Simulation summary

monoclinic In₃AlNP₃ in Cm, #8
functional: r²SCAN
V/N: 21.3 Å^3/atom

LaRh2Si2N in I4/mmm, +1.5% biaxial strain in the (100) plane
functional: r²SCAN
V/N: 16.1 Å^3/atom